Simulation summary

Gd₂GeO₅ (P2₁/c) | r2SCAN meta-GGA | bulk modulus: 114 GPa